Calculated properties

formula, space group, case, method, remark, result
orthorhombic WO3, "Pbcn, No. 60", +2.4% strain applied along the [001] axis, DFT-r2SCAN, doubtful, mh* (harmonic average over directions) 1.914 m0
tin zirconium oxide SnZrO3, "Amm2, No. 38", -, DFT-PBEsol, -, mh* (harmonic average over directions) 0.538 m0
chromium vanadium zinc nitride CrV2ZnN, "P4/mmm, No. 123", -, DFT-r2SCAN, doubtful; without LO-TO splitting, highest phonon wavenumber at q = 0 (without LO–TO splitting) 703 1/cm
SiN2, "Pa-3, No. 205", +2.4% strain applied along the [001] axis, DFT-PBEsol, -, mh* (harmonic average over directions) 0.698 m0; energy relative to the unstrained structure 8.522 meV/atom; uniaxial stress (tension positive) 15.26 GPa